When Co2AgPd2Si5 (P4mm) is calculated with TPSS, the D(E) averaged from about 0.2 eV below to about 0.2 eV above E_F is 0.500 states/eV per atom.

When NiSi (Pmmn) (+3.6% biaxial strain in the (010) plane) is calculated with SCAN, the D(E) averaged from about 0.2 eV below to about 0.2 eV above E_F is 0.276 states/eV per atom and the avg. Fermi velocity v_F is 6.139 10⁵ m/s.

When C54-titanium disilicide (ε_[001] = -2%, uniaxial) is calculated with GGA-PBEsol, the D(E) averaged from about 0.2 eV below to about 0.2 eV above E_F is 0.348 states/eV per atom, the strain energy per atom is 7.907 meV per atom and the uniaxial normal stress (compression negative) is -8.950 GPa.

When Pb2PdHgO4 (P4/mmm) is calculated with GGA-PBEsol (remark: doubtful), the D(E) averaged from about 0.2 eV below to about 0.2 eV above E_F is 0.206 states/eV per atom.